Simulation summary

Calculations on hydrolytic Si–O scission aided by H3PO4(aq) in the Si(CH3)(OH)2-OSiH3 cluster representing a low-k SiCOH dielectric (3 further explicit waters, etchant at 1 mol/L, associative path) with r2SCAN-D4/SMD//B3LYP-D4 (remark: this method missed its lab check; a structure keeps a stray imaginary mode) yield a Gibbs energy of the product complex relative to the separated reactants (25 °C) of 22.6 kJ/mol. Calculations on Si–Si bond scission by NH2O⁻ in water for the silicon model cluster SiHF2–SiH3 (3 further explicit waters, etchant at 1 mol/L, associative path) with r2SCAN-D4/SMD//B3LYP-D4 (remark: this method missed its lab check) yield a Gibbs energy of the product complex relative to the separated reactants (25 °C) of -159.9 kJ/mol. Calculations on the aqueous cleavage of the Sc-O bond of Sc(OH)2(H2O)-OSc(OH)2(H2O) (a cluster model of Sc2O3) by HF2⁻ (3 further explicit waters, etchant at 1 mol/L, a path on which the metal first binds the new group) with ωB97M-V/C-PCM//B3LYP-D4 (remark: this method missed its lab check; includes the metal's uptake of water; the metal may hold too few waters; forms with a further bridge, which can be much lower, were left out) yield a Gibbs energy of the product complex relative to the separated reactants (25 °C) of -152.9 kJ/mol. Calculations on cleavage of Hf–O in Hf(OH)3–OAl(OH)2(H2O) by H2O2 (aq., O–O intact), doped or mixed HfO2 cluster model (3 further explicit waters, etchant at 1 mol/L, a path on which the metal first binds the new group) with ωB97M-V/SMD//B3LYP-D4 (remark: this method missed its lab check; includes the metal's uptake of water; the metal may hold too few waters; forms with a further bridge, which can be much lower, were left out) yield a Gibbs energy of the product complex relative to the separated reactants (25 °C) of -76.5 kJ/mol. With ωB97M-V/C-PCM//B3LYP-D4, we obtain for the aqueous cleavage of the Si-N bond of SiF3-NHSi(OH)3 (a cluster model of silicon nitride) by water (helped by H3PO4) (3 further explicit waters, etchant at 1 mol/L, associative path) (remark: this method missed its lab check) a Gibbs energy of the product complex relative to the separated reactants (25 °C) of -35.4 kJ/mol. Calculations on the aqueous cleavage of the Si-N bond of Si(NHSiH3)(OH)2-NHSiH3 (a cluster model of silicon nitride) by the HO2⁻ anion with its O-O bond intact (3 further explicit waters, etchant at 1 mol/L, associative path) with ωB97M-V/SMD//B3LYP-D4 (remark: this method missed its lab check) yield a Gibbs energy of the product complex relative to the separated reactants (25 °C) of -21.9 kJ/mol. Calculations on H3PO4 attack on a Ga(OH)2(H2O)-AsH2 cluster representing GaAs with Ga–As bond rupture in aqueous medium (4 further explicit waters, etchant at 1 mol/L, a path on which the metal first binds the new group) with ωB97M-V/C-PCM//B3LYP-D4 (remark: this method missed its lab check; includes the metal's uptake of water; the metal may hold too few waters) yield a Gibbs energy of the product complex relative to the separated reactants (25 °C) of -16.5 kJ/mol. Calculations on Si-N bond scission by aqueous HF in Si(NH2)2(OH)-NHSiH3 (a model cluster for Si3N4) (no further explicit waters, etchant at 1 mol/L, associative path) with DLPNO-CCSD(T)/CBS//B3LYP-D4 plus ωB97M-V/SMD solvation (remark: this method missed its lab check) yield a Gibbs energy of the product complex relative to the separated reactants (25 °C) of -61.3 kJ/mol. Calculations on the OH⁻-induced splitting of the Si–Si linkage in SiH2(OH)-SiH3 (a molecular model of silicon) in water with N(CH3)4⁺ present (3 further explicit waters, etchant at 1 mol/L, its parts already together, associative path) with LC-ωPBE-D3(BJ)/SMD//B3LYP-D4 (remark: this method missed its lab check) yield a Gibbs energy of the product complex relative to the separated reactants (25 °C) of -103.2 kJ/mol. With LC-ωPBE-D3(BJ)/SMD//B3LYP-D4, we obtain for cleavage of the Al–O bond of Al(OH)2(H2O)–OSi(OH)3, a molecular model of aluminum silicate, by HF together with H3O⁺ in water (3 further explicit waters, etchant at 1 mol/L, its parts already together, a path on which the metal first binds the new group) (remark: this method missed its lab check; includes the metal's uptake of water; the metal may hold too few waters; forms with a further bridge, which can be much lower, were left out) a Gibbs energy of the product complex relative to the separated reactants (25 °C) of -68.8 kJ/mol. With r2SCAN-D4/SMD//B3LYP-D4, we obtain for Si–C bond cleavage in the SiC or SiCO cluster model Si(OH)2F-CH2SiH3 by NH2O⁻ in aqueous solution (3 further explicit waters, etchant at 1 mol/L, associative path) (remark: this method missed its lab check) a Gibbs energy of the product complex relative to the separated reactants (25 °C) of -100.5 kJ/mol. With ωB97M-V/SMD//B3LYP-D4, we obtain for Si–O bond scission by the HF2⁻ ion in water for the SiH(OSiH3)2–OSiH3 cluster model of hydrogen silsesquioxane (HSQ) (3 further explicit waters, etchant at 1 mol/L, associative path) (remark: this method missed its lab check) a Gibbs energy of the product complex relative to the separated reactants (25 °C) of 9.3 kJ/mol.